Task: estimate the GLLB-SC result for Sn2S3Se (Imm2) (-1.2% uniaxial strain along [100]).
Answer: calculated energy band gap 1.44 eV